DFT results

Compound & Case & Method & Remark & Result \\
\hline
reaction Ru(CH2CHCHCH2)(PhEt)* → Ru(cyclo[C(CHCH3)CHCHCHCHCH])(CH2CHCHCH2)* + H* on Ru(0001) precovered with 1.3 PhEt per nm² & 1.59 nm² cell, PhEt: ethylbenzene & r2SCAN+rVV10//rev-vdW-DF2 & the same calculation in rev-vdW-DF2 missed its lab check on clean surfaces' barriers & activation barrier from the adsorbed reactant 0.40 eV; energy of the transition state relative to the gas-phase reactant -2.62 eV; energy of the transition state less that on the clean surface, both relative to the gas 0.83 eV \\
alpha-gallium nitride & missing Ga atom (V_Ga), charge -1, spin 1, about Cs symmetry, nucleus: N with 3 Ga at 1.92 to 1.93 Å, with the most spin, mean of 2 alike & PBEsol on HSE06 geometries & - & isotropic ¹⁴N hyperfine coupling a 12.1 MHz; axial ¹⁴N hyperfine coupling b (A∥ = a + 2b) 14.4 MHz; quadrupole coupling eQVzz/h of ¹⁴N 2.33 MHz; net spin on the atom (in its Voronoi cell) 0.638 electrons \\